Computed values

thortveitite (Sc2Si2O7) (C2/m), (110) surface, 5.1 Å film | DFT (PBEsol) | surface formation energy: 1.04 J m⁻²
quartz-type germanium dioxide, (0001) surface, 17.1 Å film | PBEsol+SOC | surface formation energy: 0.60 J m⁻²
alpha-MoSi2 (I4/mmm), (110) surface, 13.5 Å film | DFT-LDA (remark: doubtful: it includes the strain energy of another functional's geometry) | surface formation energy: 2.51 J m⁻²
rhombohedral bismuth, (11-20) surface, 13.7 Å film | DFT-LDA (remark: doubtful: it includes the strain energy of another functional's geometry) | surface formation energy: 0.54 J m⁻² [observed: Bi (phase not stated): mean surface energy = 0.521 J/m² (512 K, in vacuum or argon)]
NaCl-type magnesium telluride, (001) surface, 14.9 Å film | PBE+D3 (remark: doubtful: it includes the strain energy of another functional's geometry) | surface formation energy: 0.45 J m⁻²
NiNbO4 (P2/c), (010) surface, 10.9 Å film | DFT (PBEsol) | surface formation energy: 1.33 J m⁻²
WZ aluminum arsenide, (10-10) surface, 3.5 Å film | DFT-LDA (remark: doubtful: it includes the strain energy of another functional's geometry) | surface formation energy: 0.67 J m⁻²
VSiC$_2$ (R3m, no. 160), (11-20) surface, 6.2 Å film | DFT (PBE) (remark: doubtful: it includes the strain energy of another functional's geometry) | surface formation energy: 2.19 J m⁻²
Cu$_3$Zn$_2$ (Immm, no. 71), (001) surface, 20.0 Å film | PET-OMat-S (machine-learned potential) | surface formation energy: 1.56 J m⁻²
InGaSb$_2$ (P3m1, no. 156), (11-20) surface, 4.5 Å film | WC (remark: doubtful: it includes the strain energy of another functional's geometry) | surface formation energy: 0.40 J m⁻²
TiTaC$_2$ (R-3m, no. 166), (10-10) surface, 4.5 Å film | DFT-LDA (remark: doubtful: it includes the strain energy of another functional's geometry) | surface formation energy: 4.78 J m⁻²
InAl$_2$P$_2$As (P3m1, no. 156), (11-20) surface, 4.0 Å film | DFT-LDA (remark: doubtful: it includes the strain energy of another functional's geometry) | surface formation energy: 0.75 J m⁻²